DFT results

Task: estimate the r2SCAN+rVV10 result for the cesium silver aluminum iodide Cs2AgAlI6 (space group No. 225).
Answer: maximum eigenvalue of the hole effective-mass tensor 1.22 mₑ, splitting between the top two valence bands at the VBM 0.00 eV, smallest vertical gap to the next band up among states near the conduction band edge 3.95 eV and minimum splitting between the top two valence bands near the VBM 0.00 eV

Q: What does r²SCAN give for Mg2MnSbN (space group No. 123)?
A: The maximum eigenvalue of the hole effective-mass tensor is 0.71 mₑ, the splitting between the top two valence bands at the VBM is 0.52 eV, the smallest vertical gap to the next band up among states near the conduction band edge is 0.36 eV and the minimum splitting between the top two valence bands near the VBM is 0.44 eV.

Task: estimate the r2SCAN+rVV10 result for Ga4P4Se3S13 (space group No. 1).
Answer: maximum eigenvalue of the hole effective-mass tensor 10.47 mₑ, splitting between the top two valence bands at the VBM 0.43 eV, smallest vertical gap to the next band up among states near the conduction band edge 0.23 eV, minimum splitting between the top two valence bands near the VBM 0.22 eV, heavier-carrier mean m* 1.80 mₑ and heavier-to-lighter carrier mean effective mass ratio 1.73

Task: estimate the r²SCAN result for rosiaite (lead metaantimonate).
Answer: maximum eigenvalue of the hole effective-mass tensor 0.93 mₑ, splitting between the top two valence bands at the VBM 1.51 eV, smallest vertical gap to the next band up among states near the conduction band edge 2.78 eV and minimum splitting between the top two valence bands near the VBM 1.33 eV

Task: estimate the r2SCAN+rVV10 result for the rubidium tin oxide Rb2Sn2O3 (space group No. 166).
Answer: maximum eigenvalue of the hole effective-mass tensor 0.36 mₑ, splitting between the top two valence bands at the VBM 2.30 eV, smallest vertical gap to the next band up among states near the conduction band edge 0.00 eV, minimum splitting between the top two valence bands near the VBM 2.20 eV and heavier-carrier mean m* 0.45 mₑ

Task: estimate the r²SCAN result for CdI2 (cadmium iodide) (space group No. 137).
Answer: maximum eigenvalue of the hole effective-mass tensor 2.52 mₑ, splitting between the top two valence bands at the VBM 0.00 eV, smallest vertical gap to the next band up among states near the conduction band edge 1.03 eV, minimum splitting between the top two valence bands near the VBM 0.00 eV and average in-plane electron effective mass (r2SCAN) 0.27 mₑ

Task: estimate the r²SCAN result for LiPbSeBr (space group No. 129) (remark: or more).
Answer: maximum eigenvalue of the hole effective-mass tensor 50 mₑ

Q: What does r2SCAN+rVV10 give for the cesium telluride Cs2Te5 (space group No. 63)?
A: The maximum eigenvalue of the hole effective-mass tensor is 0.95 mₑ, the splitting between the top two valence bands at the VBM is 0.28 eV, the smallest vertical gap to the next band up among states near the conduction band edge is 0.32 eV, the minimum splitting between the top two valence bands near the VBM is 0.19 eV and the electron Fermi surface complexity factor is 4.7.

Q: What does r²SCAN give for TaSbO4 (space group Pna21)?
A: The maximum eigenvalue of the hole effective-mass tensor is 4.31 mₑ, the splitting between the top two valence bands at the VBM is 0.28 eV, the smallest vertical gap to the next band up among states near the conduction band edge is 0.00 eV, the minimum splitting between the top two valence bands near the VBM is 0.00 eV, the energy separation between the CBM and the opposite-spin conduction band edge is 0.00 eV and the energy separation between the VBM and the opposite-spin valence band edge is 0.00 eV.

Task: estimate the r²SCAN result for HfOS (hafnium oxysulfide) (space group No. 198).
Answer: maximum eigenvalue of the hole effective-mass tensor 1.28 mₑ, splitting between the top two valence bands at the VBM 0.00 eV, smallest vertical gap to the next band up among states near the conduction band edge 0.00 eV and minimum splitting between the top two valence bands near the VBM 0.00 eV

Q: What does r2SCAN+D3 give for SbBr3 (antimony tribromide) (space group No. 161)?
A: The maximum eigenvalue of the hole effective-mass tensor is 0.617 mₑ, the splitting between the top two valence bands at the VBM is 0.90 eV, the heavier-to-lighter carrier mean effective mass ratio is 1.38 and the heavier-carrier mean m* is 0.85 mₑ.

Task: estimate the r²SCAN result for BaGa4As4O13 (space group I-4).
Answer: maximum eigenvalue of the hole effective-mass tensor 15.41 mₑ, splitting between the top two valence bands at the VBM 0.26 eV, smallest vertical gap to the next band up among states near the conduction band edge 0.53 eV, minimum splitting between the top two valence bands near the VBM 0.00 eV, energy separation between the CBM and the opposite-spin conduction band edge 0.00 eV and energy separation between the VBM and the opposite-spin valence band edge 0.00 eV

Task: estimate the r²SCAN result for TlOCN (space group No. 46).
Answer: maximum eigenvalue of the hole effective-mass tensor 1.34 mₑ, splitting between the top two valence bands at the VBM 1.26 eV, smallest vertical gap to the next band up among states near the conduction band edge 0.58 eV and minimum splitting between the top two valence bands near the VBM 1.06 eV

Task: estimate the r2SCAN+rVV10 result for the strontium bismuth oxide Sr4Bi2O (space group No. 139).
Answer: maximum eigenvalue of the hole effective-mass tensor 1.34 mₑ, splitting between the top two valence bands at the VBM 0.00 eV, smallest vertical gap to the next band up among states near the conduction band edge 0.31 eV, minimum splitting between the top two valence bands near the VBM 0.00 eV and heavier-carrier mean m* 0.41 mₑ

Q: What does r2SCAN+rVV10 give for CaPbSb2I4 (space group No. 156)?
A: The maximum eigenvalue of the hole effective-mass tensor is 4.37 mₑ, the splitting between the top two valence bands at the VBM is 0.99 eV, the smallest vertical gap to the next band up among states near the conduction band edge is 0.68 eV, the minimum splitting between the top two valence bands near the VBM is 0.94 eV and the average in-plane me* is 0.12 mₑ.

Task: estimate the r2SCAN+rVV10 result for BaSe2 (space group I4/mcm).
Answer: maximum eigenvalue of the hole effective-mass tensor 2.59 mₑ, splitting between the top two valence bands at the VBM 1.15 eV, smallest vertical gap to the next band up among states near the conduction band edge 0.62 eV, minimum splitting between the top two valence bands near the VBM 1.00 eV, energy separation between the CBM and the opposite-spin conduction band edge 0.00 eV and energy separation between the VBM and the opposite-spin valence band edge 0.00 eV